Simulation summary

Task: estimate the transition-state theory on rev-vdW-DF2//r²SCAN+rVV10 result for the reaction O-H* + SiH3(NSi2H6) → O-SiH2(NSi2H6)* + H2 on amorphous SiO₂ surface bearing 4.1 OH groups per nm² (surface cell area 1.45 nm², p = 10 Pa) (remark: this method missed its lab check on sticking probabilities; one patch of a glass that a learned potential made; the slab has a lower form; with estimated vibrations).
Answer: log10(net TOF / s⁻¹) at 150 °C, without competing reactions -10.8, log10(net TOF / s⁻¹) at 250 °C, without competing reactions -9.2, log10(net TOF / s⁻¹) at 350 °C, without competing reactions -8.1 and log10(net TOF / s⁻¹) at 450 °C, without competing reactions -7.2

Q: What does LC-ωPBE give for a Si dangling bond (backed by two Si and one Ge, a centre of the Pb family) near the interface of SiO₂ on fully strained Si₀.₇₅Ge₀.₂₅(001) (a∥ = a_Si) (0.9 Å into the Si0.75Ge0.25 from interface 1, total charge 0, reaction: Si• + HF → Si-F + H) (remark: one path at one site in one model; the released atom ends up bonded, not free; not checked against measurements)?
A: The activation energy of the forward reaction is 1.76 eV.

Task: estimate the r²SCAN on r²SCAN+rVV10 geometries result for a C atom (in C6H15InN; bonded to 2 H, N and C) of reacted (3-dimethylaminopropyl)dimethylindium (split into C6H15InN (on O) and CH3 (on In)) on clean amorphous InGaZnO₄ surface (adsorbed at an areal density of 0.86/nm²) (remark: one small patch, and a learned potential made the glass; other products may be lower).
Answer: ground-state QTAIM charge of C 0.32 e, Bader charge on C in the core-hole state, including the charge of the hole -0.77 e and number of electrons gained by the adsorbate on core-hole formation from Bader analysis, which overestimates the charge transfer 0.10

Q: What does DFT (r2SCAN) give for orthorhombic Ga2 La1 Ni1 in Cmmm (after r2SCAN structural relaxation, unit cell with a < c < b)?
A: The G/A (ballistic) across (111) is 0.642 ×10¹⁵ S/m².